First-principles data

rhombohedral perovskite LaAlO3, N-Si pair (NO–SiAl), C1 geometry, q = 0; PBEsol at r²SCAN's lattice; N-Si bond distance at the defect site: 1.790 Å